Within r²SCAN, NbVFe (space group Pmmn) (2 + 2 superlattice) is found to have a N(E) within ~0.4 eV of EF of 0.739 states/eV per atom, an arithmetic mean of the Voigt and Reuss shear moduli of 81.09 GPa, a VRH Young's modulus of 216.4 GPa, a Hill-averaged Poisson ratio of 0.334, a polycrystalline longitudinal sound velocity of 6.357 km/s and a transverse acoustic velocity vT in polycrystalline form of 3.174 km/s.
When CdSiAs2 (I-42d) is measured, the density is 5.12 g/cm³ (chalcopyrite, X-ray density, X-ray diffraction) and a = 5.884, c = 10.882 Å (chalcopyrite, 298 K). Within HSE, chalcopyrite CdSiAs2 (space group I-42d) is found to have a density of 5.037 g/cm³, an average distance from each atom to its closest neighbor of 2.435 angstrom, a cell length a of 5.914 angstrom, a c of 10.95 angstrom and a mean interatomic distance between arsenic and its 4 nearest neighbouring atoms of 2.507 angstrom.
Co2MoNbRu2 (space group P-6m2) (1/1 superlattice) was studied in r²SCAN, where its density equals 10.57 g/cm³, its average distance from each atom to its closest neighbor equals 2.466 angstrom, its cell length a equals 4.184 angstrom, its c equals 5.271 angstrom, its mean interatomic distance between molybdenum and its 11 nearest neighbouring atoms equals 2.630 angstrom and its mean interatomic distance between niobium and its 11 nearest neighbouring atoms equals 2.648 angstrom.
In the lab, Cu3Sn (Pmmn) shows a formation enthalpy of -32.8 kJ/mol, or -0.085 eV/atom (orthorhombic Cu3Ti type). Within r2SCAN+D3(BJ)-ATM, epsilon-Cu3Sn (space group Pmmn) (remark: doubtful: it includes the strain energy of another functional's geometry) is found to have a heat of formation of 0.02 eV/atom.
Within LDA, K6OSSe (space group P3m1) (1/1 superlattice) is found to have an electron band mass of 0.29 m₀.
Within r²SCAN, CsNiS2 (space group R-3m) is found to have a N(E) within ~0.4 eV of EF of 0.478 states/eV per atom, a spin polarization near EF of 95.41 % and a largest single-site spin moment (m_max) of 0.907 Bohr magnetons.
C2MoNb (space group P6_3/mmc) was studied in r²SCAN, where its N(E) within ~0.4 eV of EF equals 0.738 states/eV per atom.
Within MACE-MPA-0 (machine-learned potential), BaMg2Pt (space group Cmcm) is found to have a cell volume per atom of 27.2 Å3/atom.